Simulation summary

Within ωB97M-V//ωB97X-D3(BJ), the gas-phase dissociative ionization e⁻ + InCl2(OtBu) → InCl(OtBu)⁺ + Cl + 2 e⁻ (remark: not checked against measurements) is found to have a thermochemical threshold at 0 K of 11.16 eV.
Within PBE0-D3(BJ)//ωB97X-D3(BJ), the electron-induced dipolar dissociation of gaseous NHF into H⁻ and NF⁺ (remark: not checked against measurements) is found to have a thermochemical threshold at 0 K of 14.88 eV.
the electron-induced dipolar dissociation of gaseous ReOF4 into F⁻ and ReOF3⁺ was studied in ωB97M-V//ωB97X-D3(BJ) (remark: not checked against measurements), where its thermochemical threshold at 0 K equals 11.04 eV.
the gas-phase dissociative ionization e⁻ + Ge(vinyl) → Ge + C2H3⁺ + 2 e⁻ was studied in B2GP-PLYP-D3(BJ)//ωB97X-D3(BJ) (remark: not checked against measurements; an atom's spin-orbit lowering may be too small), where its thermochemical threshold at 0 K equals 11.63 eV.
the gas-phase dissociative ionization e⁻ + Ti(allyl)Cl3 → TiCl3 + allyl⁺ + 2 e⁻ was studied in PBE0-D3(BJ)//ωB97X-D3(BJ) (remark: not checked against measurements), where its thermochemical threshold at 0 K equals 9.91 eV.
the gas-phase dissociative electron attachment e⁻ + SiF2(OH)2 → SiF(OH)2 + F⁻ was studied in r²SCAN-D4//ωB97X-D3(BJ) (remark: not checked against measurements), where its thermochemical threshold at 0 K equals 3.57 eV.
Within ωB97M-V//ωB97X-D3(BJ), the gas-phase dissociative electron attachment e⁻ + SiH2(NMe2)2 → SiH2(NMe2) + NMe2⁻ (remark: not checked against measurements) is found to have a thermochemical threshold at 0 K of 3.52 eV.
the gas-phase dissociative electron attachment e⁻ + CF2=CFCH=CH2 → CH2CCFCF2⁻ + H (parent molecule: 1,1,2-trifluoro-1,3-butadiene) was studied in CCSD(T)//ωB97X-D3(BJ) (remark: not checked against measurements), where its thermochemical threshold at 0 K equals 3.03 eV.
Within PBE0-D3(BJ)//ωB97X-D3(BJ), the electron-induced dipolar dissociation of gaseous TaHF into F⁻ and TaH⁺ (remark: not checked against measurements; a ground state's spin is unsure) is found to have a thermochemical threshold at 0 K of 10.35 eV.
Within PBE0-D3(BJ)//ωB97X-D3(BJ), the gas-phase dissociative electron attachment e⁻ + HCOOMe → O2CH + CH3⁻ (parent molecule: methyl formate) (remark: not checked against measurements) is found to have a thermochemical threshold at 0 K of 3.74 eV.
Within r²SCAN-D4//ωB97X-D3(BJ), the gas-phase dissociative electron attachment e⁻ + ZnEt(NEtMe) → ZnEt + NEtMe⁻ (remark: not checked against measurements) is found to have a thermochemical threshold at 0 K of 2.24 eV.
Within CCSD(T)//ωB97X-D3(BJ), the gas-phase dissociative electron attachment e⁻ + BHEt → BEt + H⁻ (remark: not checked against measurements) is found to have a thermochemical threshold at 0 K of 2.38 eV.
Within B2GP-PLYP-D3(BJ)//ωB97X-D3(BJ), the gas-phase dissociative electron attachment e⁻ + GeH3(OtBu) → GeH2(OtBu) + H⁻ (remark: not checked against measurements) is found to have a thermochemical threshold at 0 K of 2.92 eV.
Within ωB97M-V//ωB97X-D3(BJ), the gas-phase dissociative electron attachment e⁻ + OsOCl2 → OsOCl + Cl⁻ (remark: not checked against measurements; includes a large, rough spin-orbit shift) is found to have a thermochemical threshold at 0 K of 0.13 eV.
Within ωB97M-V//ωB97X-D3(BJ), the gas-phase electron–CHCl2I collision process yielding the CCl2I⁺ fragment ion, a neutral H atom and 2 free electrons is found to have a thermochemical threshold at 0 K of 11.70 eV.
the gas-phase dissociative ionization e⁻ + InMe2 → InMe + CH3⁺ + 2 e⁻ was studied in PBE0-D3(BJ)//ωB97X-D3(BJ) (remark: not checked against measurements), where its thermochemical threshold at 0 K equals 11.11 eV.
the gas-phase DEA channel SnCl(NH2)2 + e⁻ → SnCl(NH2)⁻ + NH2 was studied in ωB97M-V//ωB97X-D3(BJ) (remark: not checked against measurements), where its thermochemical threshold at 0 K equals 0.33 eV.
Within B2GP-PLYP-D3(BJ)//ωB97X-D3(BJ), the gas-phase dissociative ionization e⁻ + InMe(OiPr) → In(OiPr) + CH3⁺ + 2 e⁻ (remark: not checked against measurements) is found to have a thermochemical threshold at 0 K of 10.31 eV.
the gas-phase dissociative ionization e⁻ + RhMe(CO)4 → Rh(CO)4 + CH3⁺ + 2 e⁻ was studied in B2GP-PLYP-D3(BJ)//ωB97X-D3(BJ) (remark: not checked against measurements), where its thermochemical threshold at 0 K equals 11.87 eV.
Within B2GP-PLYP-D3(BJ)//ωB97X-D3(BJ), the gas-phase ion-pair formation e⁻ + CuS → Cu⁺ + S⁻ + e⁻ (remark: not checked against measurements) is found to have a thermochemical threshold at 0 K of 8.64 eV.
the gas-phase ion-pair formation e⁻ + TaMe2 → TaMe⁺ + CH3⁻ + e⁻ was studied in B2GP-PLYP-D3(BJ)//ωB97X-D3(BJ) (remark: not checked against measurements; spin-contaminated), where its thermochemical threshold at 0 K equals 9.94 eV.
Within r²SCAN-D4//ωB97X-D3(BJ), the gas-phase ion-pair formation e⁻ + Ru(allyl)(CO)3 → Ru(CO)3⁻ + allyl⁺ + e⁻ (remark: not checked against measurements) is found to have a thermochemical threshold at 0 K of 8.83 eV.
the gas-phase dissociative electron attachment e⁻ + PhOMe → Ph⁻ + OCH3 (parent molecule: anisole) was studied in CCSD(T)//ωB97X-D3(BJ) (remark: not checked against measurements), where its thermochemical threshold at 0 K equals 3.21 eV.
the gas-phase ion-pair formation e⁻ + NbO(OMe)3 → NbO(OMe)2⁺ + OCH3⁻ + e⁻ was studied in ωB97M-V//ωB97X-D3(BJ) (remark: not checked against measurements), where its thermochemical threshold at 0 K equals 10.22 eV.
Within B2GP-PLYP-D3(BJ)//ωB97X-D3(BJ), the gas-phase dissociative ionization e⁻ + AsF5 → AsF4 + F⁺ + 2 e⁻ (remark: not checked against measurements) is found to have a thermochemical threshold at 0 K of 21.65 eV.
Within r²SCAN-D4//ωB97X-D3(BJ), the gas-phase ion-pair formation e⁻ + CoCp(N2) → CoCp⁻ + N2⁺ + e⁻ (remark: not checked against measurements; a structure keeps a stray imaginary mode) is found to have a thermochemical threshold at 0 K of 16.15 eV.
Within r²SCAN-D4//ωB97X-D3(BJ), the gas-phase dissociative ionization e⁻ + SnH3Ph → SnH2Ph + H⁺ + 2 e⁻ (remark: not checked against measurements) is found to have a thermochemical threshold at 0 K of 16.65 eV.
the gas-phase dissociative ionization e⁻ + GeHMe → GeH + CH3⁺ + 2 e⁻ was studied in PBE0-D3(BJ)//ωB97X-D3(BJ) (remark: not checked against measurements), where its thermochemical threshold at 0 K equals 12.64 eV.
the gas-phase ion-pair formation e⁻ + ZnCl(StBu) → ZnCl⁻ + StBu⁺ (rearranged) + e⁻ was studied in ωB97M-V//ωB97X-D3(BJ) (remark: not checked against measurements), where its thermochemical threshold at 0 K equals 7.56 eV.
Within B2GP-PLYP-D3(BJ)//ωB97X-D3(BJ), the gas-phase ion-pair formation e⁻ + Mo(C4H6)(CO) → Mo(C4H6)⁻ + CO⁺ + e⁻ (ligand: butadiene) (remark: not checked against measurements; a ground state's spin is unsure) is found to have a thermochemical threshold at 0 K of 15.96 eV.
the gas-phase ion-pair formation e⁻ + Si2HCl5 → Si(SiCl3)Cl2⁺ + H⁻ + e⁻ (parent molecule: pentachlorodisilane) was studied in PBE0-D3(BJ)//ωB97X-D3(BJ) (remark: not checked against measurements), where its thermochemical threshold at 0 K equals 10.56 eV.
Within PBE0-D3(BJ)//ωB97X-D3(BJ), the gas-phase dissociative electron attachment e⁻ + ZrOI2 → ZrOI⁻ + I (remark: not checked against measurements; includes a large, rough spin-orbit shift) is found to have a thermochemical threshold at 0 K of 2.06 eV.